low-density amorphous InGaZnO₄ (4.75 g/cm³), O atom (bonded to 1 In and 3 Zn; 3.28 Å from the defect) at interstitial H (charge +1; as a hydroxyl; nearest metals In at 2.6 Å, In at 2.6 Å, Ga at 2.8 Å, Zn at 3.4 Å and In at 3.5 Å) by HSE06 on r²SCAN geometries (remark: such values missed their lab check; a learned potential made the glass) → ¹⁷O quadrupole coupling constant (C_Q) 2.38 MHz